ZrGa₇ in No. 225 was studied in PBEsol, where its bulk modulus equals 81 GPa.

Ta₂CrMn₂Re in No. 12 was studied in r2SCAN (remark: doubtful; without LO-TO splitting), where its highest zone-center phonon equals 380 cm⁻¹.